First-principles data

## bare (100)-oriented copper surface, ordered monolayer of the alkyne C10H18 (R-C≡CH → RCC* + ½ H2, R = octyl), coverage 3.94 molecules nm⁻², 1 per surface cell
rev-vdW-DF2 results
remark: this kind of calculation missed its lab check; such tilts were far too large
chain tilt angle from the surface normal: 49 deg

## bare (110)-oriented tungsten surface, ordered monolayer of the phosphonic acid C4H11O3P (R-PO(OH)2 → RPO3H* + ½ H2, R = butyl), coverage 4.72 molecules nm⁻², 1 per surface cell
rev-vdW-DF2 results
remark: this kind of calculation missed its lab check; such tilts were far too large
chain tilt angle from the surface normal: 39 deg

## bare (0001)-oriented ruthenium surface, ordered monolayer of the thiol C12H10S (R-SH → RS* + ½ H2, R = biphenyl-4-yl), coverage 3.17 molecules nm⁻², 1 per surface cell
rev-vdW-DF2 results
remark: this kind of calculation missed its lab check; such tilts were far too large
chain tilt angle from the surface normal: 48 deg

## bare (110)-oriented molybdenum surface, ordered monolayer of the phosphonic acid C18H39O3P (R-PO(OH)2 → RPO3H* + ½ H2, R = octadecyl), coverage 3.58 molecules nm⁻², 1 per surface cell
rev-vdW-DF2 results
remark: this kind of calculation missed its lab check; such tilts were far too large
chain tilt angle from the surface normal: 50 deg